## Hf3GeN2 [P63/mmc]
DFT (r2SCAN) results
shear modulus: 112 GPa
tensile modulus: 284 GPa
Poisson's coefficient ν: 0.27
theoretical density: 12.7 g/cc
bulk modulus of elasticity: 207 GPa
AU: 0.17

## SrPdSnSb [Cmcm]
r2SCAN+rVV10 results
Drude plasma frequency: 4.04 eV
root-mean-square Fermi velocity: 5.87 ×10⁵ m/s
product of electrical resistivity ρ and carrier mean free path λ: 19.7 ×10⁻¹⁶ Ω m²
ωp,min: 2.73 eV
maximum plasma energy ħω_p: 4.60 eV
best-axis ρλ: 15.3 ×10⁻¹⁶ Ω m²

## Ba2Se3 [Cmc2_1]
r2SCAN+rVV10 shifted to the HSE06 gap results
real part of the refractive index for E ∥ a at 589 nm: 2.43
n (E ∥ b, λ = 589 nm): 5.05
c-axis refractive index at 589 nm: 2.42

## Ba7BiSb2O2 [I4/mmm]
r2SCAN+rVV10 results
D(EF): 0.38 per eV per atom

## Ag3(PO4)2 [P1]
hybrid DFT (HSE06) results
calculated minimum direct energy gap: 1.58 eV

## Na2Mn2(C2O4)3·2H2O [P21/c]
r2SCAN+U+rVV10 results
calculated minimum direct energy gap: 2.80 eV

## SrPdCuAl [R3m]
DFT (r2SCAN) results
spectral reflectance R(λ) at 450 nm: 52 %
spectral reflectance R(λ) at 550 nm: 62 %
spectral reflectance R(λ) at 633 nm: 69 %
spectral reflectance R(λ) at 650 nm: 70 %

## Pt2ZnIn2 [P-3m1]
DFT (r2SCAN) results
average interband ε₂ between 800 and 2500 nm: 16